hydroxylated α-cristobalite SiO2(101) (single silanols, 4.9 OH/nm²), band of the O-H stretch of OH bonded to Si (the lower in wavenumber of 2 such; one mode per cell) at the reacting site after the step O-H* + SiH2I2 → O-SiH2I* + HI, 1.6 nm² cell / PBEsol (remark: not checked against measurements; the product may have lower forms) / out-of-plane IR intensity per cell: 180 km/mol
reaction Ru(dmpd)2(g) + 4 chd(g) → Ru(s) + 4 cyclo[CH2CH2CH2CH2CHCH](g) + 7/3 C6H6(g), chd: 1,3-cyclohexadiene, dmpd: 2,4-dimethylpentadienyl / optB88-vdW//rev-vdW-DF2 (remark: this method missed its lab check, putting depositions too far uphill) / ΔEel for the reaction: -4.46 eV / Gibbs reaction energy at 200 °C, all gases at 1 bar each: -5.00 eV / Gibbs reaction energy at 300 °C, all gases at 1 bar each: -5.13 eV / Gibbs reaction energy at 400 °C, all gases at 1 bar each: -5.25 eV
Si(100)-(2×1) with the dangling bond of every dimer atom saturated by one H, Si atom (in C6H15O3Si; bonded to 3 O, and to Si of the surface) of the adsorbed product of the step Si-H* + Si(OEt)4 → Si-Si(OEt)3* + EtOH, coverage 0.85 per nm² / HSE06 ΔSCF on r2SCAN+rVV10 geometries (remark: its lab check passed, but had no case like this; the product may have lower forms) / Si 2p3/2 binding energy (referenced to the vacuum level of the adsorbate-free surface, calibrated to one measured line): 106.01 eV / Si 2p3/2 binding energy shift relative to the substrate peak: 2.10 eV
AlN [#186], As solute atom at an Al lattice site near the I2 SF on (0001), charge 0 / HSE06 on r2SCAN geometries (remark: not checked against measurements; a lower structure may be missing) / E_seg at the site nearest the fault plane, negative for binding: -0.457 eV
amorphous Al2O3 with 7.2 OH per nm², reaction O-H* + MoOF4 → O-MoOF3* + HF at a full inhibitor layer of bis(dimethylamino)dimethylsilane (bound by SiMe2(NMe2)2 + H* → SiC4H12N* + C2H7N; 1.8 per nm²), 1.11 nm² cell, gas at 10 Pa / transition-state theory on optB88-vdW//r2SCAN+rVV10 (remark: not checked against measurements; a higher saddle may lie on the way; one patch of a glass that a learned potential made; the slab has a lower form; with estimated vibrations) / log10 of the site-normalized net reaction rate in s⁻¹ at 250 °C, with competing channels neglected: 4.2 / log10 of the site-normalized net reaction rate in s⁻¹ at 400 °C, with competing channels neglected: 4.2 / log10 of the site-normalized net reaction rate in s⁻¹ at 550 °C, with competing channels neglected: 4.1
a-InGaZnO4 (cooling rate 3 K/ps), In atom (neighbours O at 2.12, 2.13, 2.13, 2.16 and 2.23 Å; nearest metal Ga at 3.11 Å; 5.22 Å from the defect) at an O vacancy (charge +1; the missing O was bonded to 1 In, 1 Ga and 1 Zn; nearest metals In at 2.0 Å, Zn at 2.0 Å, Ga at 2.6 Å, Ga at 3.2 Å and In at 3.8 Å) / LAK on r2SCAN geometries (remark: not checked against measurements; a learned potential made the glass; it may ionize in a larger cell; the isotropic part lacks core polarization; this form is never the stable one in HSE06) / ¹¹⁵In isotropic hyperfine coupling constant: 83.0 MHz / smallest-magnitude principal value of the ¹¹⁵In hyperfine tensor: 82.0 MHz / principal value of A(¹¹⁵In) with the second-largest magnitude: 82.0 MHz / principal ¹¹⁵In hyperfine coupling constant of greatest magnitude: 84.0 MHz
reaction Al(C2H5)(Cp)* → Al(C2H5)* + (Cp)* on Al-terminated γ-TiAl(110) / harmonic transition-state theory on RPBE//rev-vdW-DF2 (remark: no saddle was found on the path) / log10(kf/s⁻¹) at 200 °C: 13.0 / log10(kf/s⁻¹) at 300 °C: 13.1 / log10(kf/s⁻¹) at 400 °C: 13.1 / log10 of the backward rate constant in site⁻¹ s⁻¹ at 300 °C and unit coverages: 8.3
Yb in place of Hf at the 180° domain wall on (010) in polar orthorhombic (Pca21) Hf0.5Zr0.5O2, with the tetragonal pattern reversed and the polar layers in register, which is locally Pbca, cations ordered in planes that alternate along c, charge -1, defect at (0, 0, 0) of the non-polar parent's cell, one defect per 53 Å² of wall, wall moving with oxygen crossing the cation plane / PBEsol on r2SCAN+rVV10 geometries (remark: not checked against measurements; uncorrected for its images' field, which can attract the wall) / Ea for the wall step through the defect, easier direction: 0.815 eV / ΔE‡ of the domain-wall step through the defect, harder direction: 0.845 eV / maximum cumulative energy rise as the domain wall passes the defect, easier direction: 0.815 eV / overall energy barrier for the domain wall to pass the defect, harder direction: 0.845 eV
sinoite (Si2N2O), hydrogen interstitial, charge 0, spin 1/2, about Cs symmetry, nucleus: Si with 1 O at 1.62 Å and 3 N at 1.72 to 1.73 Å, 2.87 Å from the atom with the most spin, mean of 2 alike / PBEsol on HSE06 geometries (remark: this charge is never the stable one; the isotropic part lacks core polarization) / isotropic part of the ²⁹Si hyperfine tensor: -1.10 MHz / anisotropic ²⁹Si hyperfine constant b (A∥ = a + 2b): -0.55 MHz
O dangling bond (backed by one Si) near the interface of SiO2 on Si(001) under 1.5% biaxial compression, 5.4 Å into the amorphous SiO2 from interface 1 / HISS (remark: one site in one model; shallow levels aren't counted; a nearby site is lower; a lower state of another sort isn't counted) / energetically favored charge state with EF at the VBM of silicon: 0.00 e / stable charge q with the Fermi energy at the bottom of the Si conduction band: -1 e
4H polytype of SiC (P6₃mc) in which aluminum occupies 0.781% of the silicon sites (3.8×10²⁰ dopants per cm³), periodic array of neutral dopants, site beside 4 C (hexagonal), at the undoped r2SCAN lattice, site symmetry 3m, no spin-orbit coupling / LAK on r2SCAN geometries (remark: the same calculation in HSE06 missed its lab check; another form is close in energy, and other methods may prefer it) / calculated hole-induced band gap change in the pristine host (jellium model, equal carrier density): 0.010 eV / hole optical effective mass (undoped host, same hole concentration, jellium background): 1.17 m_0 / bare plasma frequency ωp of the pristine host at equal hole density in a uniform neutralising background: 0.666 eV
a-In–Ga–Zn–O with cation ratio In:Ga:Zn = 1:3:6, Zn atom (bonded to 4 O; 3.05 Å from the defect) at an O vacancy (charge +2; the missing O was bonded to 1 In and 2 Zn; nearest metals In at 2.3 Å, Zn at 2.6 Å, Zn at 2.9 Å, Zn at 2.9 Å and Zn at 3.1 Å) / HSE06 on r2SCAN geometries (remark: such values missed their lab check; a learned potential made the glass) / ⁶⁷Zn NMR quadrupolar coupling parameter C_Q: 21.2 MHz
dissociation of adsorbed SiH3 into SiH2* and H* on Si-terminated Mo5Si3(110) / harmonic transition-state theory on rev-vdW-DF2 (remark: this method missed its lab check on barriers) / log10(kf/s⁻¹) at 200 °C: 6.9 / log10(kf/s⁻¹) at 300 °C: 7.9 / log10(kf/s⁻¹) at 400 °C: 8.7 / log10 of the backward rate constant in site⁻¹ s⁻¹ at 300 °C and unit coverages: 7.4
one In atom on free-standing monolayer 1H-MoS2 with O in place of one S of the upper face / HSE06+rVV10 on r2SCAN+rVV10 geometries (remark: not checked against measurements) / top-to-bottom penetration barrier (Eb) from the as-landed adsorbed state: 6.18 eV / activation energy for passing through the sheet from below, starting from the landing site: 5.76 eV
zinc-blende Ge0.5Si0.5, chromium interstitial, with the pure elements as reservoirs / r2SCAN with HSE06 band edges (remark: a lower state may be missing; not checked against measurements) / defect formation energy E^f for a mid-gap Fermi level: 1.99 eV / energetically most favorable charge state, Fermi level halfway between VBM and CBM: 1 e
free-standing (100)-cut membrane of rutile-structured TiO2 (P42/mnm) comprising 6 cationic layers, at -2% biaxial strain, bare / r2SCAN+rVV10 (remark: not checked against measurements) / in-plane stress σ along the 2.89 Å cell vector (bulk reference at the same strain, + tensile, − compressive): -9.62 GPa / in-plane stress perpendicular to the 2.89 Å cell edge in the bulk crystal at the same strain (tensile positive): -3.49 GPa / magnitude of σxy in the identically strained bulk (x along the 2.89 Å cell edge, y in-plane): 0.14 GPa / σ_surf along the 2.89 Å cell vector (tension-positive convention): 2.00 N/m / τ⊥ (surface stress normal to the 2.89 Å cell edge, tension positive): -1.00 N/m / magnitude of the surface shear stress along the 2.89 Å cell edge: 0.07 N/m
substitutional In at the Si site 4.2 Å below the Si-terminated (011) surface of MnP-type RhSi, axes b < a < c / BEEF-vdW on rescaled rev-vdW-DF2 geometries (remark: the same calculation in rev-vdW-DF2 missed its lab check on pure metals) / reaction energy of In-for-Si substitution by InH3 gas, with 3/2 H2(g) and solid Si as by-products: 0.09 eV
the aqueous cleavage of the Si-O bond of Si(OSiH3)2(OH)-OSiH3 (a cluster model of SiO2) by NH2O⁻, 3 further explicit waters, etchant at 1 mol/L, associative path / r2SCAN-D4/SMD//B3LYP-D4 (remark: this method missed its lab check) / reactant-complex free energy at 25 °C, referenced to the free reactants: -27.5 kJ/mol / ΔG_TS1 vs. isolated reactants (Si–O bond making plus 2 H transfers, T = 25 °C): 27.1 kJ/mol / ΔG of the first intermediate (adduct) vs. separated reactants at 25 °C: -7.4 kJ/mol / ΔG‡(TS2) with respect to the separated reactants for Si–O bond formation at 25 °C: 37.3 kJ/mol / Gibbs free energy change from the separated reactants to the second intermediate, an adduct, at 25 °C: 23.6 kJ/mol / free energy of the third transition state (Si-O bond breaking with hydrogen transfer) with respect to the isolated reactants at 25 °C: 24.3 kJ/mol
aqueous cleavage of the As-O bond of As(OH)2-OAs(OH)2 (a cluster model of the native oxide of a III-V compound of As) by HF with H3O⁺, 3 further explicit waters, etchant at 1 mol/L, its parts already together, direct path with no adduct / ωB97M-V/SMD//B3LYP-D4 (remark: this method missed its lab check) / reactant-complex free energy at 25 °C, referenced to the free reactants: 16.6 kJ/mol / ΔG(TS) vs. isolated reactants at 25 °C (As–F formation, As–O scission, 2 H transfers): 51.2 kJ/mol / Gibbs free energy of the product complex relative to the separated reactants at 25 °C: -1.6 kJ/mol
perovskite SrTiO3 with 5 Hf for Ti in 8 formula units, one quasi-random cell, stress-free, space group P1, pseudocubic axes a ≤ b ≤ c / PBEsol (remark: the same calculation in PBEsol on the r2SCAN+rVV10 structure missed its lab check) / optical relative permittivity parallel to a: 4.87 / bb component of the electronic dielectric tensor: 4.98 / optical dielectric constant along the c axis: 4.88
reaction TiCpCl3* + SiCl3* → TiCpCl2* + SiCl4* on Si-terminated TiSi(210) (axes b < c < a) / rev-vdW-DF2 (remark: this method missed its lab check; the top lies below the separated reactants or products) / activation energy relative to the separately adsorbed reactants: 1.09 eV
dissociative electron attachment to gas-phase WFCl2 yielding WFCl⁻ + Cl / B2GP-PLYP-D3(BJ)//ωB97X-D3(BJ) (remark: not checked against measurements; a ground state's spin is unsure) / thermodynamic energy threshold E_thr at 0 K: 2.65 eV
W [#229], boron interstitial, under 1 bar each of B2H6 and H2, if no compound forms / PBEsol on rescaled r2SCAN geometries (remark: the same calculation in r2SCAN missed its lab check on heats of solution) / log₁₀ ceq (dissolved B atoms per host atom, T = 100 °C): -22.5 / log₁₀ ceq (dissolved B atoms per host atom, T = 400 °C): -10.1 / log₁₀ ceq (dissolved B atoms per host atom, T = 800 °C): -4.2
RhAl [#221], silicon atom occupying a rhodium lattice site / PBEsol + defect scattering theory (remark: not checked against measurements) / dilute-limit defect resistivity per at.%: 38.5 μΩ cm per at.%
appearance of F⁺ from gaseous CF3CO under electron impact (co-products: CF2CO + 2 e⁻), parent molecule: trifluoroacetyl radical / PBE0-D3(BJ)//ωB97X-D3(BJ) (remark: not checked against measurements) / thermodynamic energy threshold E_thr at 0 K: 21.22 eV
lanthanum and aluminum co-doped monoclinic Hf0.5Zr0.5O2 (P21/c) on 6.25% and 6.25% of cation sites respectively, with 3.12% of O sites vacant for charge compensation, stress-free, one quasi-random Hf14Zr14La2Al2O62 cell / PBEsol (remark: not checked against measurements) / average ion-clamped dielectric constant ε∞: 4.99
amorphous Si3N4 with 4.3 NH2 and 4.3 NH per nm², HfCl4 adsorbed on a full inhibitor layer of CF3COOH (bound by CF3COOH + NH2* → C2O2F3* + NH3; 3.4 per nm²), less one molecule per cell,, 1.16 nm² cell / transition-state theory on optB88-vdW//r2SCAN+rVV10 (remark: not checked against measurements; one patch of a glass that a learned potential made; the slab has a lower form; with estimated vibrations) / Arrhenius activation energy for molecular desorption (250 °C): 1.07 eV / log10 of the rate coefficient for molecular desorption in s⁻¹ at 150 °C: 5.5 / log10 of the rate coefficient for molecular desorption in s⁻¹ at 250 °C: 7.9 / log10 of the rate coefficient for molecular desorption in s⁻¹ at 350 °C: 9.6
an O vacancy near the interface of orthorhombic Hf0.5Zr0.5O2(100) on amorphous SiO2, 5.9 Å into the orthorhombic Hf0.5Zr0.5O2 from interface 1, at a site bonded to 1 Hf + 2 Zr / HSE06 (remark: one site in one model; this method missed its lab check) / one third of the trace of the 91Zr hyperfine tensor A, atom with the most spin, charge state -1: 39.1 MHz
lanthanum and tantalum co-doped HfO2, monoclinic P21/c polymorph, 6.25% and 6.25% of cation sites respectively, clamped to the polar phase's (001) plane at 0% biaxial strain, in its own lowest orientation, one quasi-random Hf28La2Ta2O64 cell / LDA (remark: not checked against measurements) / pseudocubic lattice parameter, shortest axis: 5.017 Å / bpc (apc ≤ bpc ≤ cpc): 5.203 Å / longest pseudocubic lattice constant: 5.227 Å
Al2Ca [Fd-3m], Cl on Ca's site / r2SCAN / Ω_rel (supercell size: 192 sites): 6.6 Å3 / separation between the defect atom and its nearest Ca neighbour: 3.07 Å / QTAIM charge of the Cl defect atom: -0.88 e
ZrB2 [#191], tungsten interstitial / r2SCAN (remark: not checked against measurements; may not be converged with the cell's size; it pushes an atom of B off its site) / W defect formation energy (reference: elemental bulk W): 12.65 eV
N(CH3)2* on Al/Co-terminated CoAl(110), 0.91 nm² cell / rev-vdW-DF2 (remark: the program warned about an electronic state) / surface work function at 5.5 adsorbates/nm²: 3.53 eV / mean atoms-in-molecules (Bader) net charge per adsorbate at 5.5 per square nanometre: -0.72 e